DFT results

When C₃H₃LiMnO₆ (P2₁3, No. 198) is calculated with r2SCAN+U+rVV10, the gap slope with pressure is -213 meV/GPa, the calculated gap slope with log volume is 3.77 eV, the calculated least direct gap slope with log volume is 3.80 eV, the log moment slope with log volume is 0.01 and the hydrostatic bulk modulus is 17.7 GPa.
We ran DFT-r2SCAN on CoSr₂N₂ (I4/mmm, No. 139) and found that its magnetic moment is 0.0 μB per atom.